Formula, Symmetry, System, Method, Remark, Substitution energy E_sub [eV]
Cd2GeAs4, Pnma, "Au_Cd center, 1/8 substitution", rMS-RPBEl, doubtful: it includes the strain energy of another functional's geometry, 0.44